Calculated properties

According to r²SCAN, beta-SnF2 (P212121) has a bulk modulus of 13 GPa. Experiment gives SnF2 (monoclinic, C2/c) a bulk modulus of 17.19 GPa (single crystal, 293 K, adiabatic, Hill average of single-crystal constants, ultrasonic pulse).